DFT results

Compound & Space group & Method & Computed energy band gap [eV] & experiment \\
\hline
trigonal Mo2O8Po & No. 156 & HSE06 & 4.4 & - \\
ThZn2C2 & P-3m1 & HSE06+D3 & 1.5 & - \\
orthorhombic CdP2 & - & HSE06+D3 & 2.1 & CdP2 (phase not stated): band gap 2.02 eV \\
trigonal Bi2H3K5Sn2 & No. 156 & rev-vdW-DF2 & 0.3 & - \\